Calculated properties

compound, case, method, remark, "E_seg at the most stable site (reference: most stable site in bulk W, negative = bound) [eV]"
F at the Σ3 (111)[1-10] STGB of W (bcc), solute coverage of 1.44 nm⁻², RPBE, the same calculation in r2SCAN missed its lab check, -2.60